Computed values

DFT-HSE06 predicts that an H-decorated O vacancy near the Al2O3 interface on the Ga-terminated GaAs(001) surface (0.1 Å into the amorphous Al2O3 from interface 1, the upper cation-terminated (001) face of GaAs against Al2O3) (remark: one site in one model; not checked against measurements) has a binding energy (positive if bound) relative to a free H atom (charge -1 before and after) of 2.97 eV.
DFT-r2SCAN gives Mg on Ga's site with added H near the interface of Al2O3 on GaN(0001) (interface 1 (Al2O3 on Ga-polar GaN(0001)), 0.6 Å into the GaN) (remark: one site in one model; not checked against measurements) a binding energy (positive if bound) relative to a free H atom (Fermi level at the VBM of GaN) of 4.04 eV, a binding energy (positive if bound) relative to a free H atom (Fermi level at mid-gap of GaN) of 2.86 eV and a binding energy (positive if bound) relative to a free H atom (Fermi level at the CBM of GaN) of 1.67 eV.
HISS gives C replacing O, plus added H, near the interface of an amorphous SiO2 layer on amorphous InGaZnO4 (in the amorphous InGaZnO4, 6.7 Å away from interface 2) (remark: one site in one model; includes a wider rearrangement of the stack; an unsure charge correction; its depth differs with its charge; the passivant doesn't stay bonded at the defect; a nearby site is lower; a lower state of another sort isn't counted; not checked against measurements) a binding energy (positive if bound) relative to a free H atom (Fermi level at the VBM of amorphous InGaZnO4) of 5.76 eV and a binding energy (positive if bound) relative to a free H atom (Fermi level at mid-gap of amorphous InGaZnO4) of 3.99 eV.
DFT-r2SCAN predicts that N on Si's site with added H near the interface of nitrided SiO2 on Si(001) (7.6 Å into the Si from interface 1) (remark: one site in one model; not checked against measurements) has a binding energy (positive if bound) relative to a free H atom (charge +1 before and after) of 2.30 eV.
HISS predicts that an O vacancy with added H near the interface of orthorhombic Hf0.5Zr0.5O2(100) on amorphous SiO2 (orthorhombic Hf0.5Zr0.5O2 side, distance to interface 2 = 0.3 Å) (remark: one site in one model; the passivant doesn't stay bonded at the defect; includes a wider rearrangement of the stack; its depth differs with its charge; not checked against measurements) has a binding energy (positive if bound) relative to a free H atom (Fermi level at the CBM of orthorhombic Hf0.5Zr0.5O2) of 0.26 eV.
DFT-HSE06 predicts that V_O+H near the SiO2/4H-SiC polar-face interfaces (a-SiO2, 2.6 Å from interface 1 with the Si-terminated (0001) face of 4H-SiC) (remark: one site in one model; the passivant doesn't stay bonded at the defect; not checked against measurements) has a binding energy (positive if bound) relative to a free H atom (charge 0 before and after) of 2.23 eV, a binding energy (positive if bound) relative to a free H atom (Fermi level at the VBM of 4H-SiC) of 2.38 eV, a binding energy (positive if bound) relative to a free H atom (Fermi level at mid-gap of 4H-SiC) of 2.23 eV and a binding energy (positive if bound) relative to a free H atom (Fermi level at the CBM of 4H-SiC) of 2.85 eV.
DFT-r2SCAN predicts that Si on Ga's site with added H near the interface of Si3N4 on the polar faces of GaN (interface 1 (Si3N4 on Ga-polar GaN(0001)), 3.3 Å into the GaN) (remark: one site in one model; the passivant doesn't stay bonded at the defect; its depth differs with its charge; not checked against measurements) has a binding energy (positive if bound) relative to a free H atom (charge +1 before and after) of 0.93 eV.
DFT-r2SCAN gives C replacing O, plus added H, near the interface of an amorphous Al2O3 layer on amorphous InGaZnO4 (in the amorphous InGaZnO4, 6.3 Å away from interface 2) (remark: one site in one model; the defect moves or rebonds away from this site; an unsure charge correction; its depth differs with its charge; the passivant doesn't stay bonded at the defect; not checked against measurements) a binding energy (positive if bound) relative to a free H atom (Fermi level at the VBM of amorphous InGaZnO4) of 3.94 eV, a binding energy (positive if bound) relative to a free H atom (Fermi level at mid-gap of amorphous InGaZnO4) of 3.19 eV and a binding energy (positive if bound) relative to a free H atom (Fermi level at the CBM of amorphous InGaZnO4) of 2.43 eV.
HISS predicts that N on Si's site with added H near the interface of pseudomorphic Si0.75Ge0.25 on Si(001) (3.1 Å deep in Si0.75Ge0.25, measured from interface 1) (remark: one site in one model; not checked against measurements) has a binding energy (positive if bound) relative to a free H atom (charge 0 before and after) of 3.03 eV, a binding energy (positive if bound) relative to a free H atom (Fermi level at the VBM of Si0.75Ge0.25) of 2.91 eV, a binding energy (positive if bound) relative to a free H atom (Fermi level at mid-gap of Si0.75Ge0.25) of 3.03 eV and a binding energy (positive if bound) relative to a free H atom (Fermi level at the CBM of Si0.75Ge0.25) of 2.75 eV.
DFT-r2SCAN predicts that O vacancy with added H near the amorphous Al2O3/amorphous SiO2 interface (in the amorphous Al2O3, 2.6 Å away from interface 1) (remark: one site in one model; includes a wider rearrangement of the stack; a lower structure may be missing; not checked against measurements) has a binding energy (positive if bound) relative to a free H atom (Fermi level at mid-gap of amorphous Al2O3) of 2.54 eV.
HISS gives a V_N–H complex near the Si(001)/Si3N4 interface (in the amorphous Si3N4, 0.3 Å away from interface 1) (remark: one site in one model; the defect moves or rebonds away from this site; the passivant doesn't stay bonded at the defect; includes a wider rearrangement of the stack; not checked against measurements) a binding energy (positive if bound) relative to a free H atom (Fermi level at the VBM of Si) of 2.55 eV and a binding energy (positive if bound) relative to a free H atom (Fermi level at mid-gap of Si) of 1.85 eV.
DFT-r2SCAN gives the H-decorated V_N near the interface between SiO2 and the polar GaN surfaces (interface 1 (SiO2 on Ga-polar GaN(0001)), 3.9 Å into the GaN) (remark: one site in one model; not checked against measurements) a binding energy (positive if bound) relative to a free H atom (charge +1 before and after) of 1.60 eV, a binding energy (positive if bound) relative to a free H atom (charge 0 before and after) of 2.47 eV and a binding energy (positive if bound) relative to a free H atom (Fermi level at the CBM of GaN) of 2.47 eV.
DFT-HSE06 predicts that C replacing O, plus added H, near the interface of an amorphous HfO2 layer on amorphous InGaZnO4 (in the amorphous InGaZnO4, 6.7 Å away from interface 1) (remark: one site in one model; includes a wider rearrangement of the stack; an unsure charge correction; not checked against measurements) has a binding energy (positive if bound) relative to a free H atom (Fermi level at the CBM of amorphous InGaZnO4) of 1.84 eV.
HISS gives O vacancy with added H near the amorphous La2O3/amorphous SiO2 interface (in the amorphous SiO2, 0.3 Å away from interface 1) (remark: one site in one model; the passivant doesn't stay bonded at the defect; includes a wider rearrangement of the stack; an unsure charge correction; its depth differs with its charge; not checked against measurements) a binding energy (positive if bound) relative to a free H atom (Fermi level at the VBM of amorphous La2O3) of 4.96 eV.
DFT-HSE06 predicts that C on O's site with added H near the interface of amorphous Al2O3 on β-Ga2O3(-201) (0.8 Å from interface 1 on the β-Ga2O3 side) (remark: one site in one model; the defect moves or rebonds away from this site; the passivant doesn't stay bonded at the defect; an unsure charge correction; not checked against measurements) has a binding energy (positive if bound) relative to a free H atom (charge +6 before and after) of 1.32 eV, a binding energy (positive if bound) relative to a free H atom (Fermi level at the VBM of β-Ga2O3) of 5.15 eV and a binding energy (positive if bound) relative to a free H atom (Fermi level at mid-gap of β-Ga2O3) of 3.05 eV.
DFT-r2SCAN gives a dangling bond on a Ga atom bonded to three As, with H added, near the interface of Al2O3 on In0.5Ga0.5As(110) (d = 1.1 Å into In0.5Ga0.5As, measured from interface 1 (Al2O3 on the upper (110) face of In0.5Ga0.5As)) (remark: one site in one model; a lower structure may be missing; not checked against measurements) a binding energy (positive if bound) relative to a free H atom (charge 0 before and after) of 2.98 eV, a binding energy (positive if bound) relative to a free H atom (Fermi level at the VBM of In0.5Ga0.5As) of 2.26 eV, a binding energy (positive if bound) relative to a free H atom (Fermi level at mid-gap of In0.5Ga0.5As) of 2.35 eV and a binding energy (positive if bound) relative to a free H atom (Fermi level at the CBM of In0.5Ga0.5As) of 2.45 eV.
DFT-r2SCAN gives the near-interfacial N_Si defect with H incorporated in Si4O5N2-on-Si(001) (7.3 Å from interface 1 on the Si side) (remark: one site in one model; the passivant doesn't stay bonded at the defect; not checked against measurements) a binding energy (positive if bound) relative to a free H atom (charge 0 before and after) of 2.89 eV, a binding energy (positive if bound) relative to a free H atom (Fermi level at the VBM of Si) of 2.89 eV, a binding energy (positive if bound) relative to a free H atom (Fermi level at mid-gap of Si) of 2.89 eV and a binding energy (positive if bound) relative to a free H atom (Fermi level at the CBM of Si) of 2.80 eV.